optB88-vdW gives Hf2Sn2Se3S5 [Cm] (shear strain of +4.5% between the [010] and [100] directions) an energy relative to the unstrained structure of 4.118 meV atom⁻¹ and a shear stress of 1.155 GPa.
PET-OMat-S (machine-learned potential) gives Hf4NbN5 [I4/mmm] (+1.2% equibiaxial strain in (100)) an energy relative to the unstrained structure of 4.536 meV atom⁻¹ and an average in-plane stress (tensile positive) of 5.255 GPa.
RPBE gives ScInAl2O6 [R3] (-1% equibiaxial strain in (11-20)) an energy relative to the unstrained structure of 2.078 meV atom⁻¹ and an average in-plane stress (tensile positive) of -3.007 GPa.
MEAM (force field) gives MnFe2 [P-3m1] (-2% equibiaxial strain in (0001)) an energy relative to the unstrained structure of 10.05 meV atom⁻¹ and an average in-plane stress (tensile positive) of -6.949 GPa.
DFT (PBE) gives baddeleyite-type TaNO (+3% uniaxial strain parallel to [100]) an energy relative to the unstrained structure of 9.340 meV atom⁻¹ and a uniaxial tensile stress (negative in compression) of 9.308 GPa.
DFT (PBE) predicts that matlockite-type BaFI [P4/nmm] (-1.5% uniaxial strain along [110]) has an energy relative to the unstrained structure of 0.525 meV atom⁻¹ and a uniaxial tensile stress (negative in compression) of -0.365 GPa.
GFN1-xTB (tight binding) predicts that Co2NiSi6 [I4/mmm] (+2% uniaxial strain parallel to [110]) has an energy relative to the unstrained structure of 0.456 meV atom⁻¹ and a uniaxial tensile stress (negative in compression) of 0.741 GPa.
r²SCAN+D3(BJ) gives Zn3In2S6 [P3m1] (+2.25% uniaxial strain along [1-100], other dimensions held) an energy relative to the unstrained structure of 3.592 meV atom⁻¹ and a uniaxial tensile stress (negative in compression) of 2.458 GPa.